Simulation summary

At the mBEEF level, the point defect Pb_Tl in rhombohedral I2RbTl (space group R-3m, rhombohedral) (sublattice concentration 1/7) shows a computed maximum gap around the Fermi energy of 2.794 eV and a computed energy gap between occupied and unoccupied states of 0.700 eV.
At the DFT (r2SCAN) level, the (11-20) surface of B4PAs2Sb (space group R3m) (3.4 Å film) shows an ionization potential of 5.6 eV.
At the hybrid DFT (HSE06) level, the (001) surface of InGaTe3 (space group P21/c) (22.1 Å film) shows a surface energy σ of 0.3 J m-2.
At the DFT (PBEsol) level, Ag substituting for Au (3-fold site) in Sr2Au6Ge3 (space group P31m) (1 in 18) shows an average DOS within approximately ±0.4 eV of the Fermi level of 0.371 states/eV per atom.
According to SCAN, the point defect Ta_Mg in orthorhombic B4Mg (space group Pnma, orthorhombic) (sublattice concentration 1/8) (remark: doubtful: it includes the strain energy of another functional's geometry) has a substitution energy E_sub of 2.9 eV.
According to TM, NbW2Mo3 (space group Cmmm) has an average DOS within approximately ±0.4 eV of the Fermi level of 0.474 states/eV per atom.
According to rVV10, a two-dimensional structure of monoclinic MoNbS8W2 (space group Pm, monoclinic) (N = 2 layers) has a WF of 6.0 eV.
At the DFT (PBEsol) level, the (100) surface of BaMnCoP2 (space group I-4m2) (5.7 Å film) shows a WF of 3.5 eV.